Computed values

[r²SCAN] Ba₄PdZn₃ (Pmm2): cell length a = 4.722 Å, lattice parameter b = 4.764 Å, cell parameter along the c axis = 12.32 Å
[r²SCAN] PtPd₂Al (I4/mcm), Ag(Pt) center, 1 in 8: cell length a = 5.405 Å, cell parameter along the c axis = 8.021 Å, average bond length at the dopant site (12 nearest neighbors) = 2.788 Å, per-atom volume change ΔV/V_0 = 0.562 %
[r²SCAN] Rb4Cl3Br (I4/mmm), Ba substituting for Rb (next to 2 Br and 4 Cl), 1 in 16: cell length a = 6.729 Å, cell parameter along the c axis = 13.43 Å, average bond length at the dopant site (6 nearest neighbors) = 3.180 Å, per-atom volume change ΔV/V_0 = 1.171 %
[r²SCAN] Pb₃Sn₂Se₂Te₃ (R3m), Cl(Se) center (next to 6 Pb), 16.7% Cl: cell length a = 4.479 Å, cell parameter along the c axis = 54.87 Å, average bond length at the dopant site (6 nearest neighbors) = 3.228 Å, per-atom volume change ΔV/V_0 = 0.841 %
[r²SCAN+D3(BJ)] Mo₂V₂S₃Se₅ (P3m1), Bi(V) center (next to 6 Se), 1 in 6: cell length a = 3.312 Å, cell parameter along the c axis = 25.19 Å, average bond length at the dopant site (6 nearest neighbors) = 2.803 Å, per-atom volume change ΔV/V_0 = 3.266 %
[r²SCAN] Zr₂Si (I4/mcm): cell length a = 6.632 Å, cell parameter along the c axis = 5.291 Å; vs measured: a = 6.568 Å (CuAl2 type)
[r²SCAN] Ni₄Cu₃ (I4/mmm): cell length a = 2.486 Å, cell parameter along the c axis = 24.67 Å, D_calc = 9.264 g/cm³, average nearest-neighbor distance ⟨d_NN⟩ = 2.449 Å, average distance d_avg from Cu to the 12 nearest atoms = 2.509 Å
[r²SCAN] FeSi₂ (Cmce), Cu(Fe) center (site 2 of 2), 1 in 8: cell length a = 9.975 Å, lattice parameter b = 7.732 Å, cell parameter along the c axis = 7.788 Å, average bond length at the dopant site (8 nearest neighbors) = 2.389 Å, per-atom volume change ΔV/V_0 = 2.392 %